With DFT (r2SCAN), we obtain for Ca<sub>3</sub>YbLu<sub>2</sub>Nb<sub>2</sub>O<sub>12</sub> (P1) a magnetic moment of 0.00 Bohr magnetons per atom.